Computed values

r²SCAN predicts that TaGe2 [I4/mmm] has a permittivity at 633 nm (ε1) of 5.9 and a permittivity at 633 nm (ε2) of 24.

r²SCAN predicts that Na2CdZn2O4 [C2/m] has an electron mass (at 7° from the normal to the ab plane) of 0.30 m_e, an electron mass (at 7° from a) of 0.36 m_e and an electron mass (along b) of 0.37 m_e.